DFT results

Calculations on triclinic Cu$_8$Te$_3$SeS$_4$ [P1, #1] with HSE06 hybrid DFT (remark: doubtful: it includes the strain energy of another functional's geometry) yield a ΔH$_{mix}$ relative to Cu$_2$TeS (Cmc21) and Cu$_2$SeS (Cmc21) of 2.269 meV atom⁻¹.
With HSE12s, we obtain for Cu4TeSeS2 [No. 1] (remark: doubtful: it includes the strain energy of another functional's geometry) a ΔH$_{mix}$ relative to Cu$_2$TeS (Cmc21) and Cu$_2$SeS (Cmc21) of 3.513 meV atom⁻¹.